triclinic MoHf2O6 (space group No. 2) / r²SCAN+U / free path beyond which half of the heat is carried at 300 K by the Boltzmann equation in r2SCAN+U 73.7 nm / share of the heat-carrying phonons' scattering that is by four-phonon collisions at 300 K by the Boltzmann equation in r2SCAN+U 2.4 %
jacobsite (Fe2MnO4) / r²SCAN+U / free path beyond which half of the heat is carried at 300 K by the Boltzmann equation in r2SCAN+U 119.4 nm / share of the heat-carrying phonons' scattering that is by four-phonon collisions at 300 K by the Boltzmann equation in r2SCAN+U 4.5 % / rise in the lattice thermal conductivity in r2SCAN+U at 300 K with one isotope of each element 0.2 %
triclinic NiAsO3 (space group No. 1) / r²SCAN+U / free path beyond which half of the heat is carried at 300 K by the Boltzmann equation in r2SCAN+U 41.1 nm / share of the heat-carrying phonons' scattering that is by four-phonon collisions at 300 K by the Boltzmann equation in r2SCAN+U 5.0 %
orthorhombic CrSbO4 (space group No. 65) / r²SCAN+U / free path beyond which half of the heat is carried at 300 K by the Boltzmann equation in r2SCAN+U 94.1 nm / share of the heat-carrying phonons' scattering that is by four-phonon collisions at 300 K by the Boltzmann equation in r2SCAN+U 3.5 %
trigonal TiNiTeO6 (space group No. 163) / r²SCAN+U / free path beyond which half of the heat is carried at 300 K by the Boltzmann equation in r2SCAN+U 38.6 nm / share of the heat-carrying phonons' scattering that is by four-phonon collisions at 300 K by the Boltzmann equation in r2SCAN+U 6.1 %
monoclinic Ni3LiO4 (space group No. 12) / r²SCAN+U / free path beyond which half of the heat is carried at 300 K by the Boltzmann equation in r2SCAN+U 44.9 nm / share of the heat-carrying phonons' scattering that is by four-phonon collisions at 300 K by the Boltzmann equation in r2SCAN+U 9.2 % / rise in the lattice thermal conductivity in r2SCAN+U at 300 K with one isotope of each element 1.32 %
triclinic V3SnO8 (space group No. 1) / r²SCAN+U / free path beyond which half of the heat is carried at 300 K by the Boltzmann equation in r2SCAN+U 52.7 nm / share of the heat-carrying phonons' scattering that is by four-phonon collisions at 300 K by the Boltzmann equation in r2SCAN+U 2.0 % / rise in the lattice thermal conductivity in r2SCAN+U at 300 K with one isotope of each element 0.91 %
Mg2MnNb2O8 (space group C2/c) / r²SCAN+U / free path beyond which half of the heat is carried at 300 K by the Boltzmann equation in r2SCAN+U 27.4 nm / share of the heat-carrying phonons' scattering that is by four-phonon collisions at 300 K by the Boltzmann equation in r2SCAN+U 6.1 %
monoclinic Cr10Fe5Li3O24 (space group No. 8) / r²SCAN+U / free path beyond which half of the heat is carried at 300 K by the Boltzmann equation in r2SCAN+U 191.0 nm / share of the heat-carrying phonons' scattering that is by four-phonon collisions at 300 K by the Boltzmann equation in r2SCAN+U 2.3 %
orthorhombic V2SrO5 (space group No. 59) / r²SCAN+U / free path beyond which half of the heat is carried at 300 K by the Boltzmann equation in r2SCAN+U 29.3 nm / share of the heat-carrying phonons' scattering that is by four-phonon collisions at 300 K by the Boltzmann equation in r2SCAN+U 5.5 %
MnNiDy2O6 double perovskite / r²SCAN+U / free path beyond which half of the heat is carried at 300 K by the Boltzmann equation in r2SCAN+U 73.5 nm / share of the heat-carrying phonons' scattering that is by four-phonon collisions at 300 K by the Boltzmann equation in r2SCAN+U 5.0 %
CaCuO2 (space group P4/mmm) / r²SCAN+U / free path beyond which half of the heat is carried at 300 K by the Boltzmann equation in r2SCAN+U 9.6 nm / share of the heat-carrying phonons' scattering that is by four-phonon collisions at 300 K by the Boltzmann equation in r2SCAN+U 15.0 % / share of the lattice thermal conductivity in r2SCAN+U at 300 K that is left in grains of 50 nm 73.5 %
MgNiO2 (space group P4/mmm) / r²SCAN+U / free path beyond which half of the heat is carried at 300 K by the Boltzmann equation in r2SCAN+U 193.4 nm / share of the heat-carrying phonons' scattering that is by four-phonon collisions at 300 K by the Boltzmann equation in r2SCAN+U 7.1 %
tetragonal MnNdO4 (space group No. 141) / r²SCAN+U / free path beyond which half of the heat is carried at 300 K by the Boltzmann equation in r2SCAN+U 48.8 nm / share of the heat-carrying phonons' scattering that is by four-phonon collisions at 300 K by the Boltzmann equation in r2SCAN+U 8.0 %
tetragonal TiCrSbO6 (space group No. 102) / r²SCAN+U / free path beyond which half of the heat is carried at 300 K by the Boltzmann equation in r2SCAN+U 98.1 nm / share of the heat-carrying phonons' scattering that is by four-phonon collisions at 300 K by the Boltzmann equation in r2SCAN+U 2.8 %
triclinic Ni6O7 (space group No. 2) / r²SCAN+U / free path beyond which half of the heat is carried at 300 K by the Boltzmann equation in r2SCAN+U 48.3 nm / share of the heat-carrying phonons' scattering that is by four-phonon collisions at 300 K by the Boltzmann equation in r2SCAN+U 3.2 %